{"formula": "FeSeS", "sg": "Pmn21", "case": "(001) surface, ending in Se over Fe, from the bulk band edges", "xc": "r2SCAN", "ionization energy [eV]": 5.68}
{"formula": "calcium platinum fluoride (CaPtF₆)", "sg": "R3̄, rhombohedral", "case": "(011̄2) face, F termination above 2 F, from the bulk band edges", "xc": "r2SCAN", "ionization energy [eV]": 8.46}
{"formula": "Y₂SiO₅ (100) surface", "sg": "P2₁/c, monoclinic", "case": "O termination above YO, from the bulk band edges", "xc": "r2SCAN", "ionization energy [eV]": 6.17}
{"formula": "TlTmSe2", "sg": "R-3m", "case": "(10-14) surface, ending in Se over TlTm, from the bulk band edges", "xc": "r²SCAN+rVV10", "remark": "4f levels left out", "ionization energy [eV]": 4.19}
{"formula": "strontium cadmium antimonide (SrCd₂Sb₂)", "sg": "P3̄m1, trigonal", "case": "(0001) face, Cd termination above Sb, from the bulk band edges", "xc": "r²SCAN+rVV10", "ionization energy [eV]": 4.23}
{"formula": "Ba2SrO3", "sg": "Immm", "case": "(101) surface, ending in BaO over SrO, from the bulk band edges", "xc": "r2SCAN", "ionization energy [eV]": 3.17}
{"formula": "Ba₅Sb₂OSe (001) surface", "sg": "P4/mmm, tetragonal", "case": "BaSe termination above Ba, from the bulk band edges", "xc": "r²SCAN+rVV10", "ionization energy [eV]": 3.41}
{"formula": "strontium zinc fluoride (SrZn₂F₆)", "sg": "C2/m, monoclinic", "case": "(010) face, SrZn₂F₆ termination above SrZn₂F₆, from the bulk band edges", "xc": "HSE06", "ionization energy [eV]": 8.87}
{"formula": "magnesium chromium oxide (MgCrO₄)", "sg": "C2/m, monoclinic", "case": "(110) face, O termination above O and Mg, from the bulk band edges", "xc": "HSE06", "ionization energy [eV]": 8.07}
{"formula": "C₁₂H₁₆AgBF₄N₄O₂ (111) surface", "sg": "P4̄, tetragonal", "case": "a half layer of H termination above 2 H, a half layer of C, CN (out of CH₂N), H, C (out of CN) and H, from the bulk band edges", "xc": "HSE06", "ionization energy [eV]": 7.56}
{"formula": "Zr(SeO₃)₂ (010) surface", "sg": "P2₁/c, monoclinic", "case": "O termination above O, from the bulk band edges", "xc": "HSE06", "ionization energy [eV]": 7.68}
{"formula": "yttrium cobalt oxide (Y₃CoO₆)", "sg": "Cmc2₁, orthorhombic", "case": "(010) face, 2 O termination above O and 3 Y, from the bulk band edges", "xc": "HSE06", "ionization energy [eV]": 7.20}
{"formula": "copper iodide (CuI)", "sg": "P3̄m1, trigonal", "case": "(0001) face, I termination above Cu, from the bulk band edges", "xc": "HSE06", "ionization energy [eV]": 5.50, "observed": "CuI (F-43m): ionisation energy = 6 eV (photoemission threshold)"}
{"formula": "rhombohedral SbI₃ (101̄1) surface", "sg": "R3̄, rhombohedral", "case": "I termination above I and Sb, from the bulk band edges", "xc": "r²SCAN+rVV10", "ionization energy [eV]": 6.15}
{"formula": "tetragonal CaCl₂ (101) surface", "case": "Cl termination above Ca, from the bulk band edges", "xc": "HSE06", "ionization energy [eV]": 8.37}
{"formula": "niobium rhodium gallium antimonide (Nb₂Rh₂GaSb)", "sg": "I4̄2d, tetragonal", "case": "(001) face, 2 Rh termination above Nb₂GaSb, from the bulk band edges", "xc": "r2SCAN", "ionization energy [eV]": 4.50}
{"formula": "calcium indium hafnium oxide (CaIn₂HfO₆)", "sg": "R3, rhombohedral", "case": "(011̄2) face, O termination above O and 2 In, from the bulk band edges", "xc": "HSE06", "ionization energy [eV]": 7.18}
{"formula": "strontium platinum sulfide (SrPt₂S₄)", "sg": "P2₁/m, monoclinic", "case": "(100) face, S termination above S and 2 Pt, from the bulk band edges", "xc": "HSE06", "ionization energy [eV]": 6.35}
{"formula": "AlNb₄Te₄Se₄ (100) surface", "sg": "F4̄3m, cubic", "case": "Te₂Se termination above Se, from the bulk band edges", "xc": "r²SCAN+rVV10", "ionization energy [eV]": 5.34}
{"formula": "UO₂(OH)₂ (111) surface", "sg": "Cmce, orthorhombic", "case": "H termination above O, from the bulk band edges", "xc": "HSE06", "ionization energy [eV]": 7.81}
{"formula": "half-Heusler YPtSb (100) surface", "case": "YSb termination above Pt, from the bulk band edges", "xc": "HSE06", "ionization energy [eV]": 3.32}
{"formula": "lenaite (AgFeS₂)", "case": "(101) face, Ag termination above S, from the bulk band edges", "xc": "HSE06", "ionization energy [eV]": 6.41}
{"formula": "CuInSeS", "sg": "Cc", "case": "(110) surface, ending in Se over In, from the bulk band edges", "xc": "r2SCAN", "ionization energy [eV]": 5.10}
{"formula": "Nd3Au3Bi4", "sg": "I-43d", "case": "(110) surface, ending in 2 Bi over NdAu, from the bulk band edges", "xc": "r²SCAN+rVV10", "remark": "4f levels left out", "ionization energy [eV]": 4.80}